1L-Bi2Se3 on polar 1L α-In2Se3, 1×1 stacked on 1×1, lattice mismatch accommodated by straining the polar layer, polarized away from Bi2Se3 with its sixfold-coordinated side in contact
functional: optB86b-vdW
remark: not checked against measurements
VB offset (positive when the Bi2Se3 edge lies above the polar layer's): 0.441 eV
valence band maximum of Bi2Se3 relative to the vacuum level below the polar layer: -5.000 eV
CBM offset ΔE_CBM of Bi2Se3 referenced to the polar layer: 0.397 eV
E_CBM(Bi2Se3) − E_vac(below the polar layer): -4.169 eV

amorphous In-Ga-Zn-O (In:Ga:Zn = 10:1:1), O atom (bonded to 2 In and 1 Ga; 1.96 Å from the defect) at interstitial H (charge -1; as a hydroxyl; nearest metals In at 2.6 Å, Ga at 2.7 Å, In at 2.7 Å, In at 3.1 Å and Zn at 3.2 Å)
functional: r2SCAN
remark: not checked against measurements; a learned potential made the glass; metals trap two of the electrons, and in HSE06 such forms are almost never as stable as charge +1; includes a lasting rearrangement of the glass; without the cell's charged background, about 0.2 eV higher per unit of positive charge; with the core hole its sign may differ
initial-state O 1s core-level shift (CLS) from the mean O binding energy in the defect-free film: -0.03 eV
defect-induced initial-state shift in the O 1s binding energy of the same atom: 0.08 eV

an isolated pair of neutral F and Fe atoms, lowest electronic state found, head-on collision, by centre-of-mass energy
functional: scalar-relativistic MP2
remark: not checked against measurements
classical turning point at 1 eV: 1.317 Å
classical turning point at 3 eV: 1.267 Å
classical turning point at 10 eV: 1.153 Å
classical turning point at 30 eV: 0.984 Å
classical turning point at 100 eV: 0.754 Å
classical turning point at 300 eV: 0.563 Å

Y3NiAl3Ge2 (P-62m), relaxed using the r2SCAN functional
functional: r2SCAN
Sharvin conductance per unit area through the (0001) plane: 0.250 ×10¹⁵ S/m²
Sharvin conductance per unit area through the (10-10) plane: 0.363 ×10¹⁵ S/m²
Sharvin conductance per unit area through the (11-20) plane: 0.364 ×10¹⁵ S/m²
Sharvin conductance per unit area through the (10-11) plane: 0.316 ×10¹⁵ S/m²